DFT results

formula  space group  system  method  remark  isotropic ¹³C hyperfine coupling a [MHz]  axial ¹³C hyperfine coupling b (A∥ = a + 2b) [MHz]  net spin on the atom (in its Voronoi cell) [electrons]
4H-silicon carbide  -  vanadium replacing Si adjacent to F replacing C, 4H polytype, charge 0, spin 1, on the hexagonal site of Si and the quasi-cubic site of C, about Cs symmetry, nucleus: C with 3 Si at 1.85 to 1.86 Å and 1 V at 1.99 Å, 1.99 Å from the atom with the most spin  PBEsol on HSE06 geometries  -  -10.6  -0.63  -0.010
C (carbon)  Fd-3m, No. 227  substitutional vanadium, charge 0, spin 1/2, about D2d symmetry, nucleus: C with 4 C at 1.53 to 1.55 Å, 3.92 Å from the atom with the most spin, mean of 4 alike  PBEsol on HSE06 geometries  not a gapped ground state in this method  -0.49  0.21  -0.001